Calculated properties

r²SCAN+rVV10 run on monoclinic YCl3·6H2O [P2/c, no. 13] finished: pressure derivative of the band gap = 135 meV/GPa, theoretical dE_g/d ln V = -3.66 eV, theoretical rate of change of the minimum vertical gap with the natural logarithm of volume = -3.95 eV, bulk modulus (K) = 27.2 GPa